DFT results

4H-SiC (P63mc), Ga on C's site, 4H polytype, hexagonal (h) C site, charge -1, no free-carrier scattering, 1e20 defects/cm³; PBEsol (partly with r2SCAN force constants) + T-matrix and Boltzmann transport (remark: the same calculation in r2SCAN missed its lab check on dopants that give free carriers; the defect's scattering is probably a little low); lattice thermal conductivity perpendicular to the c axis at 300 K: 166 W/m·K; phonon thermal conductivity parallel to the c-axis at T = 300 K: 150 W/m·K